Calculated properties

formula  symmetry  functional  linear spin-splitting coefficient at the conduction band minimum (r2SCAN) [eV Å]  Rashba contribution to the spin texture at the conduction band edge (r2SCAN) [%]  proportion of conduction band edge spin polarization along one axis, r2SCAN meta-GGA [%]  overall weight of one spin axis in the CB-edge spin texture with the r2SCAN meta-GGA [%]  valley splitting at the valence band maximum (r2SCAN) [meV]
CdInSbTe  No. 160  r2SCAN with spin-orbit coupling  0.92  100  50  50  0.000